Calculated properties

| Crystal | Symmetry | Theory | m$_{e}$* [m_e] |
|---|---|---|---|
| C$_{16}$H$_{20}$Fe$_{4}$MoN$_{4}$O$_{20}$ | I$\bar{4}$2m | r²SCAN+rVV10 | 23.00 |
| monoclinic SrC$_{2}$ | - | r²SCAN | 0.51 |
| Fr$_{2}$AgCuF$_{6}$ | I4/mmm | r²SCAN | 1.70 |
| MnIn(BO3)2 | P-1 | r²SCAN+U | 8.60 |